First-principles data

vdW-DF2 run on LiZn2GaSe4 (space group I-42m) finished: harmonic average of the effective mass of holes over crystal directions = 0.319 mₑ
r²SCAN run on KGeH3 (space group P21/m) finished: harmonic average of the effective mass of holes over crystal directions = 1.202 mₑ
DFT-LDA run on Al4P2AsSb (space group Pmm2) finished: harmonic average of the effective mass of holes over crystal directions = 0.359 mₑ, highest zone-center phonon frequency of the computed cell = 407.2 cm^-1
SCAN+rVV10 run on lithium barium selenide (Li2BaSe2) (space group I4/mmm) finished: harmonic average of the effective mass of holes over crystal directions = 0.640 mₑ
rSCAN run on Al7N3Sb4 (space group R3) finished: harmonic average of the effective mass of holes over crystal directions = 0.894 mₑ
EV93 run on CsBaCO3F (space group P-6m2) (remark: doubtful) finished: harmonic average of the effective mass of holes over crystal directions = 4.938 mₑ
LAK run on zinc carbodiimide (space group R-3m) (remark: doubtful) finished: harmonic average of the effective mass of holes over crystal directions = 0.884 mₑ
r2SCAN+D4 run on Sr2SeS2 (space group C2/m) finished: harmonic average of the effective mass of holes over crystal directions = 0.717 mₑ
GGA-PBEsol run on GaAl6BN8 (space group F-43m) (remark: doubtful) finished: harmonic average of the effective mass of holes over crystal directions = 0.648 mₑ
GGA-PBEsol run on barium magnesium telluride (BaMg3Te4) (space group P63/mmc) finished: harmonic average of the effective mass of holes over crystal directions = 0.252 mₑ, G_Hill = 24.79 GPa, VRH Young's modulus = 62.58 GPa, single-crystal elastic constant C11 = 71.81 GPa, single-crystal elastic constant C12 = 28.37 GPa
r2SCAN+D3(BJ) run on B2ClBr5 (space group Pm) (remark: doubtful) finished: harmonic average of the effective mass of holes over crystal directions = 2.329 mₑ
optB88-vdW run on LiCaP (space group P-62m) finished: harmonic average of the effective mass of holes over crystal directions = 0.337 mₑ